Experimentally, CaTiO3 (perovskite, Pnma) has a band gap of 3.5 eV (approximate). Calculations on CaTiO3 (R-3) with PBEsol yield a calculated band gap of 3.72 eV.
Calculations on Ga substituting for Sn (next to 12 Nb) in Ta2Nb10Sn3As (Pmmm) (1 in 6) with HSE06 yield a mean density of states in a window of roughly ±0.4 eV centred on EF of 0.772 states/eV per atom.
Calculations on hexagonal MnCu4In (P6_3mc, #186) with PET-OMat-S (machine-learned potential) yield an average volume per atom of 14.1 Å3/atom.
Calculations on orthorhombic Ta3C2N (Ama2, #40) with vdW-DF-C09 (remark: doubtful: it includes the strain energy of another functional's geometry) yield a mixing energy relative to TaN and TaC in the P-62m structure of -34.20 meV atom⁻¹.
With r2SCAN, we obtain for a (1 1 0)-oriented tetragonal Ru2NiGeSi2 surface (P4/mmm, #123) (4.2 Å thick film) a work function Φ of 4.87 eV.
Calculations on a (101) film of BaMgAu (about 12 Å thick (on the ordered crystal's own axes), with Ge for the outermost Au) with PBEsol yield a mean density of states in a window of roughly ±0.2 eV centred on EF of 0.693 states/eV per atom.
Calculations on a (1 1 0)-oriented tetragonal CoPt surface (P4/nmm, #129) (7.6 Å thick film) with PBEsol yield a surface energy of 2.45 J m⁻².
Calculations on substitutional cadmium on the antimony site in hexagonal Ti10Al3Sb3 (P-62m, #189) (sublattice concentration 1/6) with r2SCAN+SOC yield a mean density of states in a window of roughly ±0.4 eV centred on EF of 0.804 states/eV per atom.
With PBEsol, we obtain for NbSe4 (P4/mcc) an average volume per atom of 22.0 Å3/atom.
With SG4, we obtain for substitutional zinc on the gallium site (site 1 of 2) in monoclinic InGa2Al3Sb6 (Pm, #6) (sublattice concentration 1/8) (remark: doubtful: it includes the strain energy of another functional's geometry) a ΔE_sub of 0.38 eV.
Calculations on Ir substituting for S in InS (Pnnm) (1 in 16) with r2SCAN+rVV10+SOC yield a ΔE_sub of 3.50 eV.
Calculations on Ga3TeSeS (Cm) with HISS+SOC yield a calculated band gap of 2.03 eV.
With r2SCAN, we obtain for a (1 0 0)-oriented tetragonal Na2AgPO4 surface (I-42m, #121) (4.8 Å thick film) an electron affinity of 2.15 eV.
With PBEsol, we obtain for substitutional arsenic on the bismuth site in triclinic SrBiNO5 (P1, #1) (sublattice concentration 1/4) (remark: doubtful: it relaxed to a cell whose proportions differ from the given one's by over 8%) a calculated maximum bandgap in the neighbourhood of the Fermi energy of 1.792 eV and a calculated E_LUMO − E_HOMO of 1.792 eV.
Calculations on trigonal La2Al2Pb3Ge (P3m1, #156) with LDA yield a mixing energy relative to LaAlGe2 and LaAlPb2 in the P-3m1 structure of 41.75 meV atom⁻¹.
With r2SCAN, we obtain for substitutional palladium on the silicon site in tetragonal HfNi2Si2 (I4/mmm, #139) (5.56% Pd doping) a mean density of states in a window of roughly ±0.4 eV centred on EF of 0.557 states/eV per atom.